Nb₂Ta₂As₃P₅ (space group No. 1) by HISS => E_mix (ref. TaNbAs₄ and TaNbP₄, both Cm) 17.37 meV atom⁻¹